* SnSi7C2Ge6 in R3m, +1.6% biaxial strain in the (0001) plane: TPSS theoretical band gap 0.00 eV
* CFN in I4mm, 2 GPa: DD-PBE0 theoretical band gap 10.63 eV
* Ca6Zn2N (calcium zinc nitride) in Fm-3m, same cell size and shape as Ca6Mg2N: HSE06 theoretical band gap 0.00 eV
* Hg3S2Se in P63mc, +3% biaxial strain in the (0001) plane, other dimensions held: B1WC theoretical band gap 0.00 eV